Computed values

Al (Fm-3m), pair of hydrogen and nitrogen interstitials, supercell with 108 lattice sites; RPBE on rescaled r2SCAN geometries (remark: not checked against measurements; takes r2SCAN's k-mesh correction, which is too large for this functional; only an order of magnitude, with no vibrational entropy); log10 of the equilibrium pairing constant (the pairs' concentration over the product of the lone atoms', all per host atom, in dilute solution at 100 °C): 2.4; log10 of the equilibrium pairing constant (the pairs' concentration over the product of the lone atoms', all per host atom, in dilute solution at 400 °C): 1.8
Cu (Fm-3m), Ti-P complex formed by replacing two Cu atoms with one Ti and one P, supercell with 108 lattice sites; RPBE on rescaled r2SCAN geometries (remark: not checked against measurements; only an order of magnitude, with no vibrational entropy); log10 of the equilibrium pairing constant (the pairs' concentration over the product of the lone atoms', all per host atom, in dilute solution at 100 °C): 5.4; log10 of the equilibrium pairing constant (the pairs' concentration over the product of the lone atoms', all per host atom, in dilute solution at 400 °C): 3.5